First-principles data

As measured, Fe (Im-3m) has a mean surface energy of 1.95 J/m² (in ultra high vacuum or helium). When a (001) slab of bcc Fe (5.7 Å thick layer) is calculated with PBE, the surface formation energy is 2.59 J/m^2.
When the (100) surface of Ga2AlPAs2 (I-4m2) (5.9 Å film) is calculated with PET-OMat-S (machine-learned potential), the surface formation energy is 0.70 J/m^2.
Experiment gives GaP (F-43m) a surface energy of 0.94 J/m² ((110) face, fracture energy, fracture experiments). We ran PBE on a (11-20) slab of hexagonal GaP (5.8 Å thick layer) and found that its surface formation energy is 0.70 J/m^2.
When a (100) slab of orthorhombic MoGe2 (12.6 Å thick layer) is calculated with MACE-MPA-0 (machine-learned potential), the surface formation energy is 1.51 J/m^2.
When a (11-20) slab of WC-type NbN (7.3 Å thick layer) is calculated with SevenNet-0 (machine-learned potential), the surface formation energy is 2.15 J/m^2.
When the (100) surface of FeCoB2 (Pmn21) (6.0 Å film) is calculated with PET-OMat-S (machine-learned potential), the surface formation energy is 2.98 J/m^2.
When the (10-10) surface of CaMgS2 (R-3m) (4.5 Å film) is calculated with LDA, the surface formation energy is 1.01 J/m^2.
We ran PBE on the (11-20) surface of CdAs2O6 (P-31m) (9.8 Å film) (remark: doubtful: it includes the strain energy of another functional's geometry) and found that its surface formation energy is 0.93 J/m^2.
When a (001) slab of beta-Ga2O3 (11.3 Å thick layer) is calculated with SevenNet-0 (machine-learned potential), the surface formation energy is 0.97 J/m^2.
We ran PBE on a (10-10) slab of NbMnGe (P-62m, hexagonal) (5.5 Å thick layer) (remark: doubtful: it includes the strain energy of another functional's geometry) and found that its surface formation energy is 2.22 J/m^2.
We ran PBE on a (11-20) slab of CuPt-ordered In0.5Ga0.5Sb (9.1 Å thick layer) and found that its surface formation energy is 0.36 J/m^2.
When a (10-11) slab of ilmenite-type NaNbO3 (4.4 Å thick layer) is calculated with PBEsol, the surface formation energy is 0.65 J/m^2.